Simulation summary

According to HSE, ordered Cs1.5Rb1.5Bi [No. 156] (+0.8% biaxial strain parallel to (0001)) has a cell length a of 6.609 Å, a c lattice constant of 11.93 Å, a density of 3.950 g/cm³, a nearest-neighbor distance averaged over all atoms of 3.883 Å, a minimum first-shell coordination distance d_min of Cs of 3.933 Å and a d_max from Cs to its first coordination shell of 4.337 Å.

According to GGA-PBEsol, ScLaAl2O6 [No. 164] has a frequency of the lowest Γ-point optical mode (negative values denote imaginary frequencies) of 107.2 1/cm, a mean electronic dielectric constant ε_∞ of 4.223, a mean long-wavelength refractive index of 2.055 and a Δn (n_e − n_o) of -0.048.

At the GGA-PBEsol level, MgSc2N [P63/mmc] (+3% biaxial strain in the (0001) plane, other dimensions held) shows a DOS near E_F (about ±0.2 eV) of 0.993 states/eV per atom, an E_strain of 20.57 meV/atom and a direction-averaged in-plane stress σ_ip (positive for tension) of 6.126 GPa.

At the r2SCAN+D3(BJ) level, 2,5-dithiobiurea [No. 14] shows a theoretical min. direct gap of 1.976 eV.

At the r²SCAN level, YNiCu [No. 51] ((100) plane strained biaxially by +2%, remaining dimensions unchanged) shows a DOS near E_F (about ±0.2 eV) of 0.623 states/eV per atom, an E_strain of 8.463 meV/atom and a direction-averaged in-plane stress σ_ip (positive for tension) of 3.631 GPa.

According to HSE, In4SiS3 [P2/c] has a theoretical band-gap energy of 0.00 eV.

According to HSE06+D3, C10H4Cl2N2S [No. 2] (P = 3 GPa) (remark: doubtful) has an orientationally averaged effective hole mass (harmonic average) of 1.188 mₑ.

At the PBEsol0 level, cubic germanium telluride [No. 225] (P = 2 GPa) (remark: doubtful) shows a theoretical min. direct gap of 0.876 eV.